* β-Si3N4(0001) with NH2 and NH coverages of 6.0 and 6.0 nm⁻², band of the Si-N stretch of NH2 bonded to Si (one mode per cell) at the reacting site before the step N-Hf(NH2)(NMe2)2* + NH3 → N-Hf(NH2)2(NMe2)* + HNMe2 (earlier: Hf(NMe2)4 binds at N-H and loses NMe2 as HNMe2, then NH3 replaces the grafted group's NMe2 with NH2, releasing HNMe2), 1.5 nm² cell: r2SCAN+rVV10 average bond length for the stretching mode 1.711 Å, Cartesian IFC between the bonded atoms in the bond direction 21.5 eV/Å², contribution of the assigned motion to the band 79 %
* hydroxylated monoclinic HfO2(-111) with terminal and bridging OH densities of 2.3 and 2.3 nm⁻² respectively, band of the Hf-O stretch of OH bonded to two Hf (mixed with the bend of OH bonded to two Hf; the higher in wavenumber of 2 such; one mode per cell) at the reacting site after the step O-H* + HfCl4 → O-HfCl3* + HCl, 1.3 nm² cell: r2SCAN+rVV10 (remark: the product may have lower forms) average bond length for the stretching mode 2.047 Å, Cartesian IFC between the bonded atoms in the bond direction 11.4 eV/Å²
* alpha-cristobalite SiO2 (101) surface carrying 4.9 × 10¹⁴ single silanols/cm², band of the Hf-O stretch of OH bonded to Hf (mixed with the motion of the slab's own bonds; the highest in wavenumber of 3 such; one mode per cell) at the reacting site before the step Hf-O-H* + GaMe3 → Hf-O-GaMe2* + CH4 (earlier: HfCl4 binds at O-H and loses Cl as HCl, then H2O replaces the grafted group's Cl with OH, releasing HCl (three times)), 1.6 nm² cell: r2SCAN+rVV10 average bond length for the stretching mode 1.916 Å, Cartesian IFC between the bonded atoms in the bond direction 25.1 eV/Å²
* bare amorphous-InGaZnO4 surface, band of the antisymmetric C-H stretch of CH3 bonded to Ga (2 modes per cell) at the reacting site before the step AlMe2* → AlMe* + Me* (earlier: AlMe3 monomer dissociates at its bond to Me), 1.2 nm² cell: r2SCAN+rVV10 (remark: one small patch, and a learned potential made the glass) average bond length for the stretching mode 1.092 Å, Cartesian IFC between the bonded atoms in the bond direction 30.7 eV/Å²
* H-terminated Si(110) (apart from the reaction site), band of the symmetric Si-H stretch of SiH3 bonded to Ge (one mode per cell) at the reacting site after the step Si2H6(g) → SiH3* + SiH3* (at two bonded surface atoms (bare Si and bare Ge)), 1.3 nm² cell: r2SCAN+rVV10 (remark: the product may have lower forms) average bond length for the stretching mode 1.486 Å, Cartesian IFC between the bonded atoms in the bond direction 16.6 eV/Å²